Simulation summary

With SevenNet-l3i5 (machine-learned potential), we obtain for rhombohedral As4 In5 P1 in R3m, No. 160 (remark: without LO-TO splitting) a maximum zone-center phonon frequency (no LO-TO splitting) of 311 cm^-1.
Calculations on the (110) surface of RuAl2 in I4/mmm (8.8 Å film) with HSE06 yield a work function φ of 4.5 eV.
With PBEsol, we obtain for a (100) film of IrCo2Ni (about 10 Å thick ({100} on the underlying tetragonal axes)) a DOS near E$_{F}$ (about ±0.2 eV) of 1.304 states/eV per atom, a spin polarization near the Fermi level of -34.92 % and a highest spin magnetic moment among all atomic sites of 2.001 μ_B.
With PBE, we obtain for InGa3Al2N6 in Cm a lattice parameter along the a axis of 16.89 angstrom, a unit-cell edge length b of 3.236 angstrom and a lattice parameter c of 5.282 angstrom.